First-principles data

C at the (10-13)[1-210] symmetric tilt grain boundary in hcp Ru (interstitial, 2.25 solute atoms per nm²) was studied in r2SCAN, where its smallest distance between an carbon atom and any ruthenium atom equals 2.10 Å, its q_Bader(C solute) equals -0.88 e and its increase in normal expansion over the pure, solute-free grain boundary equals 0.07 Å.